crystal	symmetry	system	functional	remark	net magnetic moment [μB per atom]
CoRu5Ni6Cu3	P31m	-	DFT-r2SCAN	-	0.26
tetragonal In1 Ir2 U2	P4/mbm	-	PBEsol+SOC	-	0.16
NbCoNiAl	F-43m	(110) surface, 6.3 Å film	DFT-r2SCAN	-	0.18
Co2 Fe2 Pd1	-	thin (101)-oriented layer, approximately 11 Å thick, indexed in the ordered unit cell, with Pt on the outermost Co sites	DFT-r2SCAN	doubtful: the cells may differ in a second way, such as a distortion that only some of them made, so their differences needn't come from the stated change	1.84
monoclinic F6 Na1 Os1	C2	-	DFT-HSE06	-	0.38
orthorhombic Al1 Fe6 Ga3 Re6	Fmm2	-	DFT-r2SCAN	-	1.00
orthorhombic Co2 Fe3 Ni1 Pt4(110)	Pmm2	6.4 Å thick film	HSE12s	-	1.74
tetragonal Al3 Co2 Fe1	P4/mmm	-	GAM	-	0.10
Pd2 Pt2 Sn1	-	thin (100)-oriented layer, approximately 9 Å in thickness, {100}-oriented in the parent tetragonal frame, cobalt in place of the outermost palladium	DFT-PBEsol	-	0.30
MnFeSn4	I422	-	DFT (LDA)	-	0.49
triclinic Ag1 O6 V2(100)	P-1	10.4 Å thick film	PBEsol+U	doubtful	0.07
tetragonal Al4 Fe3 Ir1	P4/mmm	-	BEEF-vdW	-	0.21
Co1 Cu4	-	thin (0001)-oriented layer, around 10 Å thick, {111} surface in the parent cubic setting, substitutional Ru on the outermost Cu sites	DFT-HSE06	-	0.95
ZrMnGe	Pnma	-	vdW-DF-C09	-	0.57
tetragonal Mn3 Mo1 Ti2	P4/mmm	-	DFT-PBEsol	-	0.08
monoclinic Co2 Ni3 Pt4(100)	C2/m	12.2 Å thick film	DFT-r2SCAN	-	0.91
hexagonal Co2 Ni1 Pd1(11-20)	P-6m2	3.8 Å thick film	r²SCAN+SOC	-	1.32
MnRuCoGa	F-43m	(110) surface, 4.1 Å film	DFT-PBEsol	-	0.58
tetragonal Al4 Co3 Fe1 Mn4	I4mm	-	N12	-	0.54
tetragonal Co2 Pd1 Si2(100)	P4/mbm	6.6 Å thick film	DFT-r2SCAN	-	0.25
MnFeNi2	Pmmm	(110) surface, 8.1 Å film	DFT-PBEsol	not the ground state	1.75
IrNiO4	I41md	(110) surface, 4.4 Å film	DFT (LDA)	-	0.12
tetragonal Ba1 Fe1 Si3(100)	I4mm	6.4 Å thick film	HISS	-	0.53
monoclinic Co5 Pt2(001)	C2/m	11.4 Å thick film	DFT-r2SCAN	-	1.50